[RPBE] In at the Σ11 (332)[1-10] symmetric tilt grain boundary in fcc Cu, one solute atom per 1.20 nm² (remark: the same calculation in r2SCAN missed its lab check): solute segregation energy to the lowest-energy site from a substitutional site in bulk Cu (negative if bound) = -0.57 eV